We ran HISS on oxygen vacancy in amorphous indium–gallium–zinc oxide (In:Ga:Zn atomic ratio 1:1:2) (Δμ = 0 relative to ½O2, E_F = CBM, sample 1 with 162 atoms) (remark: a learned potential made the glass; not checked against measurements) and found that its site-minimum formation energy, charge 0 is 2.64 eV. We ran ωB97X-D3(BJ) on the transition state of the gas-phase silylation SiH3N(CH3)2 + Si2H6 → CH3N(CH3)SiH2SiH3 + SiH4 (singlet path) and found that its incipient Si–H bond distance is 1.72 Å and its Mayer bond index for the forming Si-H bond is 0.38. We ran r²SCAN + T-matrix and Boltzmann transport on vanadium at the aluminum position in AlN (defects of charge +2 at 1×10²⁰ cm⁻³, 300 K, single-mode relaxation time approximation, no scattering by free electrons or holes) (remark: this method missed its lab check on dopants that give free carriers; the defect's scattering is probably a little low) and found that its cut-off frequency below which phonon modes account for 50% of the lattice heat conduction is 3.8 THz and its Λ_ph at 50% cumulative κ_ph is 490 nm. When an O atom (bonded to 3 In and 1 Ga; 3.55 Å from the defect) at interstitial H (charge -1; as H on metal; nearest metals In at 1.7 Å, In at 2.1 Å, Zn at 2.9 Å, Ga at 3.0 Å and In at 3.1 Å) in amorphous In-Ga-Zn oxide (In:Ga:Zn = 4:2:3) is calculated with r2SCAN (remark: not checked against measurements; a learned potential made the glass; usually not the lowest form at this charge; without the cell's charged background, about 0.2 eV higher per unit of positive charge; with the core hole its sign may differ), the O 1s BE shift (initial state only) vs. mean O BE of the defect-free film is 0.35 eV and the initial-state O 1s core-level binding energy shift relative to the same atom in the defect-free structure is -0.14 eV. We ran HSE06 (relaxed in HSE06) on interstitial oxygen in amorphous indium gallium zinc oxide (In:Ga:Zn = 10:1:1) (peroxide dumbbell when relaxed at charge 0, O–In 2.29/2.37 Å at one end, O–Zn 2.07 Å and O–In 2.18/2.30 Å at the other) (remark: a learned potential made the glass; not checked against measurements, and a related check on crystals missed; the RPA puts such levels lower in energy; one site in one model) and found that its transition level (0/2-) below E_c is 0.68 eV. When splitting of chemisorbed RuH2(PF3)3 into adsorbed RuH(PF3)3 and a hydrogen adatom on Al-terminated RuAl(100) is calculated with harmonic transition-state theory on rev-vdW-DF2 (remark: this method missed its lab check on barriers), the log10 k_fwd (s⁻¹) at 200 °C is 11.2, the log10 k_fwd (s⁻¹) at 300 °C is 11.5, the log10 k_fwd (s⁻¹) at 400 °C is 11.7 and the log10 of the reverse rate coefficient in s⁻¹ per surface site at 300 °C, for unit coverages of the reacting species is 4.4. We ran r2SCAN on an O atom (neighbours Ga at 1.89 Å (which has 4 O), Zn at 1.89 Å (3 O), Zn at 2.08 Å (4 O), In at 2.28 Å (5 O); 2.64 Å from the defect) at an O vacancy holding one H (charge +1; as H on metal; the missing O was bonded to 2 In and 1 Zn; nearest metals In at 2.1 Å, In at 2.1 Å, Zn at 2.7 Å, Zn at 3.6 Å and Zn at 3.6 Å) in InGaZnO4 in a low-density amorphous state at 5.53 g/cm³ (remark: not checked against measurements; a learned potential made the glass; without the cell's charged background, about 0.2 eV higher per unit of positive charge; with the core hole its sign may differ) and found that its O 1s BE shift (initial state only) vs. mean O BE of the defect-free film is 0.72 eV and its initial-state O 1s core-level binding energy shift relative to the same atom in the defect-free structure is 0.64 eV. We ran transition-state theory on rev-vdW-DF2//r²SCAN+rVV10 on the reaction MoF6 → MoF5* + F* at a full inhibitor layer of pyridine (bound by pyridine → C5H4N* + ½ H2; 4.7 per nm²) on bare W(110) (1.48 nm² cell, gas at 10 Pa) (remark: not checked against measurements; each molecule is taken to wait as the bound ion; from a constrained structure, not a true saddle; other bonds change too; the adsorbed precursor is ionized, so this holds only at about one per cell; the inhibitors move aside, over an unknown barrier; the top may be a constrained point on the way into the layer; with estimated vibrations) and found that its Arrhenius activation energy for reaction from the adsorbed state (400 °C) is 1.61 eV, its lg(k/s⁻¹) for the reaction starting from the adsorbed state, 400 °C is 0.1 and its lg(r_f / s⁻¹) per site, reverse reaction excluded, T = 400 °C is 0.1.